Computed values

| Crystal | Symmetry | System | Functional | Remark | CBM depth below vacuum [eV] | experimental value |
|---|---|---|---|---|---|---|
| orthorhombic thallium iodide | Cmcm | sheet, 1 layer | HSE06@PBE | - | 2.28 | TlI (Cmcm): electron affinity 3 eV |
| hexagonal MoSeTe | P6₃mc | sheet, 1 layer | r²SCAN+rVV10 | doubtful | 4.37 | - |
| rutile hafnium oxide(100) | - | 9.7 Å film | DFT (PBE) | - | 3.58 | HfO2 (phase not stated): electron affinity 2.5 eV |
| trigonal MgCdS₂(11-20) | P3m1 | 8.1 Å film | HSE06@PBE | - | 3.55 | - |
| trigonal SnGe₂S₃(11-20) | P3m1 | 3.8 Å film | DFT-LDA | - | 4.18 | - |
| rhombohedral alumina(11-20) | R-3 | 9.6 Å film | r2SCAN meta-GGA | - | 3.26 | Al2O3 (amorphous): electron affinity 3 eV |
| monoclinic SiCO₄(010) | Cc | 3.9 Å film | DFT (PBE) | - | 2.20 | - |
| rhombohedral aluminum sulfide(10-10) | R-3c | 3.5 Å film | DFT-LDA | - | 3.36 | - |
| ZrSn₂S₆ | - | sheet | DFT (PBEsol) | - | 6.17 | - |
| wurtzite beryllium telluride(11-20) | - | 12.0 Å film | HSE06 hybrid DFT | - | 2.80 | - |
| orthorhombic IrSbTe(100) | Pca2₁ | 16.0 Å film | DFT (PBE) | - | 4.54 | - |
| Ca3SSe2 | P-6m2 | (11-20) surface, 8.2 Å film | revPBE+D3(BJ) | - | 2.32 | - |
| trigonal In₂GaAs₃(11-20) | P3m1 | 8.4 Å film | r2SCAN meta-GGA | - | 3.86 | - |
| hexagonal La2O3 | P-3m1 | (0001) surface, 18.6 Å film | revPBE | - | 1.23 | La2O3 (P-3m1): electron affinity 1.9 eV |
| BiSbSe₃ | - | sheet | HSE06 hybrid DFT | - | 4.90 | - |
| rhombohedral Bi₂SeTe₂ | R3m | sheet, 3 layers | rev-vdW-DF2 | doubtful | 5.64 | - |
| w-BN | P63mc | (11-20) surface, 12.8 Å film | DFT (PBEsol) | - | 2.80 | BN (cubic, F-43m): electron affinity -0.3 eV |
| chalcopyrite copper gallium sulfide(110) | I-42d | 9.4 Å film | DFT (PBE) | - | 3.93 | - |
| orthorhombic boron arsenide | Fmm2 | sheet, 3 layers | HSE06 hybrid DFT | - | 4.22 | - |
| Ruddlesden-Popper barium orthoplumbate(001) | I4/mmm | 6.6 Å film | PBE+D3(BJ) | - | 2.14 | - |
| trigonal InGaNSb(11-20) | P3m1 | 3.9 Å film | DFT-LDA | - | 3.64 | - |
| rhombohedral TiSiC₂(11-20) | R3m | 6.4 Å film | DFT (PBE) | - | 3.48 | - |
| rhombohedral ScGaMgO₄(11-20) | R3m | 5.0 Å film | DFT (PBEsol) | - | 2.54 | - |
| lead sulfide | - | sheet | DFT (PBE) | - | 2.85 | - |